Calculated properties

* BePb$_2$SSe$_2$ (P$\bar{3}$m1, trigonal): MACE-MPA-0 (machine-learned potential) formation energy -0.36 eV per atom
* BaSrAl4S4Se4 (C222): r2SCAN hole mass (harmonic mean over directions) 0.845 m_e, highest zone-centre vibration of the computed cell 484.0 cm⁻¹, energy of mixing from BaAl2S2Se2 and SrAl2S2Se2 in the Cccm structure 2.509 meV/atom
* CoRu$_2$ (P6$_3$/mmc, hexagonal): PBEsol density of states within about 0.2 eV of the Fermi level 1.348 states/eV per atom, spin polarisation near the Fermi level 8.05 %, largest spin moment on one atom 0.767 μB
* SbGa3NAs3 (Pm): WC calculated band gap 0.00 eV
* CdMgSTe (Pmm2, orthorhombic), -1.5% biaxial strain in the (100) plane: TM volume 27.9 Å³ per atom
* Cd$_2$RuZr$_3$ (P4/mmm, tetragonal), on the lattice of Ti3RuCd2: vdW-DF density of states within about 0.2 eV of the Fermi level 0.870 states/eV per atom
* Br$_2$Cl$_2$KPdRb (P2/m, monoclinic): PBEsol formation energy -1.36 eV per atom
* Mg$_4$S$_2$Se$_3$Zn (Imm2, orthorhombic): HSE06 calculated band gap 3.61 eV
* Ga$_2$RhRu (P4/mmm, tetragonal): PET-OMat-S (machine-learned potential) lowest optical phonon at the zone centre (negative if imaginary) 101.8 cm⁻¹
* ilmenite-type zinc metagermanate, -1.5% biaxial strain in the (11-20) plane: RS-DDH calculated smallest direct gap 5.443 eV
* InNb$_3$Zn$_2$ (P4/mmm, tetragonal): r2SCAN-L volume 17.2 Å³ per atom
* COV$_2$ (P4/mmm, tetragonal): r2SCAN-L (remark: not the ground state; doubtful) density of states within about 0.2 eV of the Fermi level 0.729 states/eV per atom, mean Fermi velocity 2.717 10⁵ m/s, spin polarisation near the Fermi level 29.95 %, largest spin moment on one atom 1.804 μB
* As$_3$Ga$_3$In$_2$P$_2$ (Imm2, orthorhombic), +2% biaxial strain in the (001) plane, other dimensions held: HSE06 (remark: without LO-TO splitting) highest zone-center phonon 337 cm⁻¹
* Se$_3$V$_2$ (R$\bar{3}$c, rhombohedral): LDA (remark: not the ground state; doubtful: it includes the strain energy of another functional's geometry) formation energy -0.70 eV per atom
* Ba2SrF6 (Immm): SevenNet-0 (machine-learned potential) volume 19.4 Å³ per atom
* Na3InP2 (Ibam), -1% biaxial strain in the (001) plane: PET-OMat-S (machine-learned potential) energy relative to the unstrained cell 0.693 meV/atom, mean in-plane stress, positive in tension -0.425 GPa
* InSn (P4/mmm), +2% uniaxial strain along [100]: r2SCAN (remark: doubtful: the k-mesh, or the interpolation on it, may be too coarse) volume 27.2 Å³ per atom
* AuI$_4$K$_5$ (C2/m, monoclinic): HSE06 calculated band gap 3.95 eV
* Pb2Ge2S3Se (R-3m): rev-vdW-DF2 (remark: doubtful: it includes the strain energy of another functional's geometry) formation energy -0.49 eV per atom
* Co2CeMgP2 (P-3m1): PBEsol volume 14.5 Å³ per atom
* Ta3C2S (P63/mmc), on the lattice of Ta3B2S: PBEsol calculated band gap 0.00 eV
* AuCu$_2$GeLa$_4$ (Pmm2, orthorhombic): optB88-vdW (remark: doubtful: it includes the strain energy of another functional's geometry) formation energy -0.46 eV per atom
* LiRhSnZr (F$\bar{4}$3m, cubic), -0.75% biaxial strain in the (001) plane: revTPSS calculated smallest direct gap 1.796 eV
* Sc5AlN6 (Pmmm): PET-OMAD-S (machine-learned potential) formation energy -1.93 eV per atom